Computed values

Q: What does r2SCAN give for BiInSeS2 (Pnma)?
A: The shear modulus is 16 GPa and the Young's modulus is 40 GPa.

Q: What does r²SCAN+U give for the (0 1 1) surface of ScVO4 (Cmcm)?
A: The surface energy is 0.79 J/m2.